Simulation summary

Crystal & System & Functional & Mean length of the Sn–O bonds to the ligand's carboxyl donors [Å] & Mean coordination bond length ⟨Sn–N(amine)⟩ [Å] & no. of H-bonds donated to outer H₂O & Count of accepted hydrogen bonds from outer-sphere water \\
\hline
[Sn(C$_2$H$_4$NO$_2$)$_2$] species in an aqueous medium & pyramidal, with the ion at the apex, singlet, ligand bound by 2 amine N and 2 carboxyl O; ligand, in any protonation state: glycinate & B3LYP-D4/C-PCM with 12 explicit outer waters & 2.229 & 2.437 & 3 & 3 \\